wurtzite-stannite Cu2MnGeS4, neutral H interstitial, 32-atom cell by GGA-PBEsol => total spin magnetic moment of the cell 19 μ_B, maximum local spin moment 4.026 μ_B
Cs2HfBrI5 in I4mm, #107, neutral H interstitial, 36-atom cell, from the pure elements by PET-OMat-S (machine-learned potential) => defect formation enthalpy ΔH_f 1.52 eV